DFT results

When ScZrP2 in R-3m is calculated with PET-OMAD-S (machine-learned potential) (remark: without LO-TO splitting), the highest optical phonon frequency at Γ is 356 1/cm.
We ran r2SCAN+rVV10 on a neutral scandium-on-aluminum antisite defect (Sc_{Al}) in ScMnAl in Imma (36-atom cell, chemical potentials of the pure elements) (remark: doubtful: it includes the strain energy of another functional's geometry) and found that its formation enthalpy is -3.09 eV.
When a neutral niobium-site vacancy (V_{Nb}) (site 3 of 3) in TaNb5C3 in R3 (36-atom supercell) is calculated with HSE06, the average DOS within approximately ±0.4 eV of the Fermi level is 0.365 states/eV per atom.
When Sc6Se2TeS3 in C2 is calculated with PET-OMAD-S (machine-learned potential), the atomic volume is 19.1 Å^3/atom.
When a (001) surface slab of InSn2 (t ≈ 7 Å, outermost Sn atoms replaced with Pb) is calculated with HSE06, the calculated VBM–CBM gap is 0.00 eV.
When a (010) surface slab of AgCo2NiF8 (thickness t ≈ 10 Å (ordered-cell indices)) is calculated with PBEsol (remark: not the ground state), the net magnetization is 0.75 μ_B/atom.
We ran r²SCAN on a substitutional tin impurity at the bismuth site (Sn_{Bi}) (site 2 of 3) in Bi3SbTe6 in P2_1/m (1 out of 12) and found that its substitutional energy is 0.35 eV.
When Ta2Co2AlSb (110) in I-42d (10.2-Å-thick slab) is calculated with r²SCAN, the mean nearest-neighbor separation is 2.437 Å, the z_max − z_min of the slab's atomic positions is 8.793 Å and the minimum nearest-neighbour distance is 2.382 Å.
We ran vdW-DF-C09 on the (110) surface of V2Cr2GaSe8 in Imm2 (15.1 Å film) and found that its calculated VBM–CBM gap is 0.00 eV.
We ran MACE-MPA-0 (machine-learned potential) on BaMgAg in Pnma and found that its bulk modulus B_0 is 19 GPa.
When the (100) surface of Ca2Pt2Pd2P3 in I-4m2 (8.2 Å film) is calculated with HSE06, the WF is 4.18 eV.
When a neutral aluminum-on-molybdenum antisite defect (Al_{Mo}) in Sr2MoAlO6 in Fm-3m (40-atom cell, chemical potentials of the pure elements) is calculated with r²SCAN, the formation enthalpy is -2.96 eV.
When Ba12Al2Zn in I4/m is calculated with HSE06, the average DOS within approximately ±0.4 eV of the Fermi level is 0.899 states/eV per atom and the mixing enthalpy with respect to I4/m Ba4Al and I4/m Ba4Zn is -4.055 meV/atom.
When a substitutional germanium impurity at the silicon site (Ge_{Si}) (site 2 of 3) in Fe11Si5 in Pm-3m (1 out of 10) is calculated with PBEsol, the average DOS within approximately ±0.4 eV of the Fermi level is 0.792 states/eV per atom, the net magnetic moment of the simulation cell (spin only) is 24.46 μ_B and the max. atomic spin moment m_s is 2.580 μ_B.
When NiAg2Al5 (11-20) in R3m (7.1-Å-thick slab) is calculated with EAM (force field) (remark: doubtful: the cells may differ in a second way, such as a distortion that only some of them made, so their differences needn't come from the stated change), the E_surf is 1.13 J m⁻².
When a nanosheet of InClBr2 in P1 (layer count 1) is calculated with LDA, the calculated VBM–CBM gap is 3.11 eV.